| compound | symmetry | case | method | remark | result |
|---|---|---|---|---|---|
| CaPdBi | F-43m | - | PBEsol | without LO-TO splitting | top optical phonon 188 cm-1 |
| MgHgZn2TeSe3 | Cm | - | r2SCAN | doubtful | mean electronic relative permittivity 6.918; long-wavelength refractive index (mean over directions) 2.630 |
| CuAcOTe | P4/nmm | +1% biaxial strain in the (001) plane | HSE06 | - | calculated smallest direct gap 2.155 eV |
| Pb2PtCaO6 | Cmmm | +1.5% uniaxial strain along [100] | PBEsol | without LO-TO splitting | top optical phonon 596 cm-1 |